First-principles data

## amorphous SiO2 surface bearing 4.1 OH groups per nm², reaction Ru(tmm)(CO)3 → Ru(tmm)(CO)2* + CO (Ru(tmm)(CO)3 = tricarbonyl(trimethylenemethane)ruthenium) at a full inhibitor layer of 1,3-diisopropylimidazol-2-ylidene (bound by IiPr + H* → C9H17N2*; 0.7 per nm²), A = 1.45 nm², P = 10 Pa
transition-state theory on ωB97M-V//r²SCAN+rVV10 results
remark: not checked against measurements; an unconfirmed saddle; one patch of a glass that a learned potential made; the slab has a lower form; with estimated vibrations
log10 of the rate constant of the reaction from the adsorbed state in s⁻¹ (250 °C): -4.3